Calculated properties

formula	symmetry	functional	centre of the filled Ni d states [eV]
Ni3AlC	Pm-3m	r²SCAN	-2.51
WNi3P2	P2_1/m	r²SCAN	-2.70